DFT results

SnSiO4 (space group P-421m) | GGA-PBE | lattice constant a 4.525 Å | lattice constant c 5.966 Å